DFT results

We ran r²SCAN on a thin (010)-oriented layer of LaIrAl (around 8 Å in thickness, indices relative to the ordered structure's axes, outermost Al exchanged for Sb) and found that its computed band gap is 0.00 eV.
When KNaLi2Ti2Cr2Se8 (C2/m) is calculated with HSE06 (remark: doubtful), the computed band gap is 1.12 eV.
We ran GW (G0W0 from r²SCAN) on KTlCdSiS4 (I222) and found that its computed band gap is 4.26 eV.
We ran HSE06 on Ba4MgZnBi4 (I222) and found that its computed band gap is 0.85 eV.
As measured, bulk CaC6 (R-3m) has a band gap of 0 eV (a metal, no gap). We ran r²SCAN on rhombohedral CaC₆(101̄0) surface (thickness t = 3.7 Å) and found that its computed band gap is 0.00 eV.
We ran PBEsol+SOC on Co4Ga (I4/m) and found that its computed band gap is 0.00 eV.
We ran PBEsol on In₂Sn₇(101̄0) surface (P3̄1m, no. 162) (thickness t = 19.7 Å) and found that its computed band gap is 0.00 eV.
We ran LDA on Mg₂Tl(101̄0) surface (P6̄2m, no. 189) (thickness t = 7.0 Å) and found that its computed band gap is 0.00 eV.
When TaPt₂Se₃Te₃(010) surface (Cm, no. 8) (thickness t = 3.8 Å) is calculated with HSE06, the computed band gap is 0.00 eV.
We ran HSE06 on the (110) surface of LaTa2Ru3 (P4/mmm) (4.4 Å film) and found that its computed band gap is 0.00 eV.
We ran HSE06 on the (001) surface of BaPt4B4 (I4/m) (7.0 Å film) and found that its computed band gap is 0.00 eV.
When NbVMoSi₂ (Cmmm, no. 65) is calculated with HSE06, the computed band gap is 0.00 eV.